Computed values

[r2SCAN+rVV10] Cs2AgNdI6 [P-3m1] (remark: 4f levels left out): calculated band gap = 2.67 eV
[r2SCAN+rVV10] BiCdInBr6 [P-31c]: mean atoms-in-molecules (AIM) charge on Bi = 1.52 e, mean atoms-in-molecules (AIM) charge on Cd = 1.09 e, mean atoms-in-molecules (AIM) charge on In = 0.78 e, mean atoms-in-molecules (AIM) charge on Br = -0.57 e
[r2SCAN] Pt12Ga3Sn [#123]: N(EF) with SOC = 0.47 per eV per atom
[r2SCAN] Y2RuIrGe2 [#26], 99Ru Mössbauer spectrum: δ(Ru) relative to metallic Ru = -0.40 mm/s, signed quadrupole coupling constant (QCC) of Ru = 0.49 mm/s, Ru-site Vzz = 6.29 ×10²¹ V/m², EFG asymmetry parameter η at the Ru site = 0.61
[r2SCAN] Ca4PdPt3 [#123] (remark: metallic, and in good metals electrons carry most of the heat): K/μ = 2.75, P-wave velocity VP = 3.63 km/s, shear wave velocity = 1.80 km/s, Debye sound velocity vD = 2.02 km/s, θ_Debye = 218 K, κL,min = 0.53 W/(m·K)
[r2SCAN] Co3Pt [#47]: color coordinate L* = 84, CIE a* = -1, CIE 1976 b* coordinate = 3, chroma C* = 3
[r2SCAN] AgTeO4 [C2/c]: valence-band separation Ev1 − Ev2 within the VBM spin channel = 0.01 eV
[r2SCAN+rVV10] RbAuBr2 [R-3m]: conduction-band density-of-states effective mass = 0.63 m₀, effective density of states in the conduction band at 300 K = 1.3e+19 per cm³, ΔE to next CB = 2.86 eV, effective hole mass = 2.7 m₀, valence band DOS mass = 5.6 m₀, effective density of states at the valence band edge at 300 K = 3.3e+20 per cm³
[r2SCAN] Ca3PdPt6B2 [#166] (remark: metallic, and in good metals electrons carry most of the heat): K/μ = 2.22, P-wave velocity VP = 4.45 km/s, shear wave velocity = 2.36 km/s, Debye sound velocity vD = 2.64 km/s, θ_Debye = 308 K, κL,min = 0.79 W/(m·K)
[r2SCAN] SrLa2In9 [#123]: PDOS(EF) of strontium 4d orbitals per eV per atom of Sr = 0.56, PDOS(EF) of lanthanum 5d orbitals per eV per atom of La = 0.67, PDOS(EF) of lanthanum 4f orbitals per eV per atom of La = 0.14, PDOS(EF) of indium 5s orbitals per eV per atom of In = 0.10, PDOS(EF) of indium 5p orbitals per eV per atom of In = 0.36
[r2SCAN] Li3CoH6 [#12]: conduction-band density-of-states effective mass = 2.2 m₀, effective density of states in the conduction band at 300 K = 8.1e+19 per cm³, ΔE to next CB = 1.91 eV, effective hole mass = 27 m₀, valence-band separation Ev1 − Ev2 = 0.00 eV
[r2SCAN] ScIrPtIn [I-4m2]: intensity reflection coefficient at 450 nm = 49 %, intensity reflection coefficient at 550 nm = 53 %, intensity reflection coefficient at 633 nm = 57 %, intensity reflection coefficient at 650 nm = 59 %
[r2SCAN] HfNiZn [#189]: ħω_p = 3.96 eV, rms band velocity at the Fermi level = 3.83 ×10⁵ m/s, interconnect figure of merit ρλ = 13.0 ×10⁻¹⁶ Ω m², lowest free-carrier plasma energy = 3.31 eV, maximum plasma frequency = 5.02 eV, ρ × λ (best axis) = 8.19 ×10⁻¹⁶ Ω m²
[r2SCAN+U] Ag2PuO4 [#65]: average QTAIM atomic volume of Ag = 26.2 Å3, average QTAIM atomic volume of Pu = 14.6 Å3, average QTAIM atomic volume of O = 15.0 Å3
[HSE06] arsenic triiodide [#162]: calculated smallest valence-to-conduction band separation at the same k-point = 2.58 eV, calculated Eg (with SOC) = 2.13 eV, calculated Eg^dir (with SOC) = 2.18 eV; vs lab value: AsI3 (R-3): band gap 2.08 eV (293 K, indirect, optical absorption)
[r2SCAN+rVV10] K2Ag2SrCl6 [C2/m]: mean atomic volume = 29.2 A^3/atom